- HfZrTi2O8 in C222: PBE highest Γ-point phonon frequency of the simulation cell 821.0 1/cm
- Rb2KAsCl3F3 in Fmm2: SevenNet-l3i5+D3(BJ) (machine-learned potential) highest Γ-point phonon frequency of the simulation cell 423.6 1/cm